Calculated properties

r²SCAN+rVV10 run on amorphous AlYHfOxNy (Al:Y:Hf = 42:32:26, O:N = 65:35) (remark: a learned potential made the glass) finished: specific heat capacity in the harmonic approximation at 500 K = 0.483 kJ/(kg K), specific heat capacity in the harmonic approximation at 600 K = 0.502 kJ/(kg K)